Sc/W co-substituted Pca2₁ HfO2 (Sc on 12.5% of cation sites, W on 6.25% of cation sites), fully relaxed, single Hf26Sc4W2O64 SQS | r²SCAN+rVV10 | effective coordination number around Sc: 6.5 | average bond length l_av of Sc: 2.150 Å | effective coordination number around Hf: 6.7 | average bond length l_av of Hf: 2.125 Å | effective coordination number around W: 5.9 | average bond length l_av of W: 1.945 Å